{"compound": "NdZnAsO", "space_group": "P4/nmm, tetragonal", "method": "r2SCAN", "density [g/cm³]": 6.77, "energy above competing phases [meV/atom]": -91}
{"compound": "SrIr2Al3", "space_group": "Cmcm, orthorhombic", "method": "r2SCAN", "density [g/cm³]": 8.07, "energy above competing phases [meV/atom]": 4, "cohesive energy [eV/atom]": 5.29, "states at Fermi level [per eV per atom]": 0.37}
{"compound": "low-temperature LaIr2Si2", "method": "r2SCAN", "density [g/cm³]": 10.91, "energy above competing phases [meV/atom]": -87, "cohesive energy [eV/atom]": 6.62, "states at Fermi level [per eV per atom]": 0.31}
{"compound": "VSb4O12", "space_group": "P1, triclinic", "method": "r²SCAN+U", "density [g/cm³]": 5.94, "energy above competing phases [meV/atom]": 69}
{"compound": "Ti3ON3", "space_group": "I-43m, cubic", "method": "r2SCAN", "density [g/cm³]": 4.49, "energy above competing phases [meV/atom]": 58, "cohesive energy [eV/atom]": 6.54, "states at Fermi level [per eV per atom]": 0.20}
{"compound": "Mn3Sb5O9I3", "space_group": "P-1", "method": "r²SCAN+U+rVV10", "density [g/cm³]": 5.34, "energy above competing phases [meV/atom]": -15}
{"compound": "Cu2GaBS4", "space_group": "I-42m", "method": "r²SCAN+rVV10", "density [g/cm³]": 4.34, "energy above competing phases [meV/atom]": 40, "cohesive energy [eV/atom]": 4.29}
{"compound": "Mg2GeO4", "space_group": "P-3m1, trigonal", "method": "r2SCAN", "density [g/cm³]": 4.00, "energy above competing phases [meV/atom]": 72, "cohesive energy [eV/atom]": 5.16, "experiment": "Mg2GeO4 (olivine, Pnma): density 4.029 g/cm³ (single crystal, 298 K)"}